DFT results

HSE06+D3(BJ) predicts that an O vacancy in the near-interface region of amorphous HfO₂ on a single MoS₂ layer (site in the amorphous HfO₂ film, 5.0 Å off interface 2, CN = 3 (Hf)) (remark: one site in one model; one charge is only metastable; this method missed its lab check) has a vertical 0 → +1 transition level above the valence band maximum of monolayer MoS₂ of 1.80 eV, an ionic relaxation energy in charge state +1 after a vertical transition from charge state 0 of 0.99 eV and a mass-weighted distortion ΔQ (+1/0) of 4.3 amu^½ Å. HSE06+D3(BJ) gives an O vacancy near the interface of amorphous SiO2 on monolayer MoS2 (3.2 Å into the amorphous SiO2 from interface 2, at a site bonded to 2 Si) (remark: one site in one model; one charge is only metastable; this method missed its lab check; includes rebonding) a vertical +1 → 0 transition level above the valence band maximum of monolayer MoS₂ of 1.27 eV, an ionic relaxation energy in charge state 0 after a vertical transition from charge state +1 of 2.27 eV and a mass-weighted distortion ΔQ (+1/0) of 5.0 amu^½ Å.